Calculated properties

## pair of neutral He and Os atoms in vacuum, lowest electronic state found, spin-unrestricted
scalar-relativistic r2SCAN results
net number of unpaired spins (1.3 Å apart): 2
net number of unpaired spins (1.4 Å apart): 2
net number of unpaired spins (1.8 Å apart): 4
net number of unpaired spins (2 Å apart): 4
net number of unpaired spins (2.2 Å apart): 4
net number of unpaired spins (2.4 Å apart): 4

## reaction IrF(g) + e⁻ → Ir⁺(g) + F⁻(g) + e⁻
r2SCAN-D4//ωB97X-D3(BJ) results
remark: not checked against measurements; includes a large, rough spin-orbit shift; a ground state's spin is unsure
thermochemical threshold energy at 0 K: 9.87 eV

## β-Si3N4(0001) surface with 6.0 NH2 and 6.0 NH groups per nm², surface N atom (bonded to 2 H, and to C of the adsorbate; accepting an H bond from N; 0.7 Å above the adsorbate-free surface's top heavy atom) beside reacted W(CO)6 (turned into C6H2NO6W (with NH2 from the slab, on Si)), coverage 0.67 per nm²
r2SCAN on r2SCAN+rVV10 geometries results
remark: other products may be lower
Bader charge of N (ground state): -1.35 e
Bader charge of N (with the core hole, counting its charge): -1.33 e

## Pca2_1 HfO2 (001) slab in vacuum (6 cation layers), polar axis c, with 2 × (O added as a peroxide) on each face per 26 Å² cell, faces named by its polarization as cut
PBEsol on r2SCAN+rVV10 geometries results
remark: not checked against measurements; the film left that phase as it relaxed, and what it became depends on the search
excess energy per surface area (mean of both faces, relative to the crystal and free O2 at 0 K): 1.760 J/m²
energy relative to the bulk monoclinic (P21/c) phase and free O2 at 0 K: 539.7 meV per cation
vacuum level at the polarization's positive face minus that at its negative face: 0.00 eV